Simulation summary

| crystal | case | method | remark | stable charge across the gap of amorphous InGaZn4O7 [e] |
|---|---|---|---|---|
| Al substituting for Zn near the a-Al₂O₃/a-InGaZn₄O₇ interface | d_int = 2.3 Å (in a-InGaZn₄O₇, from interface #1) | TASK | one site in one model; shallow levels aren't counted | 1 |